Formula  System  Functional  Remark  Result
amorphous ternary oxide containing indium and gallium in a mole ratio of 1 to 2  O atom (neighbours Ga at 1.85 Å (which has 4 O), Ga at 1.90 Å (5 O), In at 2.11 Å (5 O); 2.6 Å from the defect) at an O vacancy (charge +2; the missing O was bonded to 3 Ga; nearest metals Ga at 1.8 Å, Ga at 2.1 Å, Ga at 2.8 Å, In at 3.1 Å and Ga at 3.5 Å), smeared by 1 eV, energy axis anchored to the peak position measured for ZnO  r²SCAN with a full core hole  such values missed their lab check; a learned potential made the glass  E_onset (O K-edge, σ = 0.25 Mb) 532.71 eV; O K-edge absorption centroid position in the 528–548 eV window 538.98 eV; O K-edge NEXAFS peak position (1st of 2) 534.6 eV; E_peak (O K-edge XAS, 2nd of 2 peaks) 541.2 eV
amorphous 1:3:6 indium-gallium-zinc oxide  O atom (neighbours Zn at 1.95 Å (which has 4 O), Zn at 1.99 Å (4 O), Zn at 2.01 Å (4 O), Zn at 2.11 Å (4 O)), defect-free, melt-quenched sample 6, broadened by 1 eV, energy scale aligned to the experimental peak of ZnO  LAK with a full core hole on r²SCAN geometries  such values missed their lab check; a learned potential made the glass  E_onset (O K-edge, σ = 0.25 Mb) 532.00 eV; O K-edge absorption centroid position in the 528–548 eV window 538.43 eV; O K-edge NEXAFS peak position (1st of 5) 534.3 eV; E_peak (O K-edge XAS, 2nd of 5 peaks) 536.7 eV; oxygen K-edge NEXAFS peak position (3rd peak out of 5) 540.3 eV; E_peak (O K-edge XAS, peak 4 of 5) 542.5 eV